DFT results

TlAgTe in Pnma, (100) surface, ending in Te over Ag, from the bulk band edges | hybrid DFT (HSE06) | electron affinity χ 4.15 eV
Ca2MgSi2O7 in P-421m, (001) surface, ending in half a plane of Ca over 2 O, from the bulk band edges | DFT (r2SCAN) | electron affinity χ -1.11 eV
BiSb3S6 in P21/m, (001) surface, ending in S over S and Sb, from the bulk band edges | hybrid DFT (HSE06) | electron affinity χ 4.95 eV
VF$_4$(31-1) in P2$_1$/c, no. 14, terminated by F (out of V$_2$F$_2$) over 2 F, F, V$_2$F (out of V$_2$F$_2$) and F, from the bulk band edges | hybrid DFT (HSE06) | electron affinity χ 6.43 eV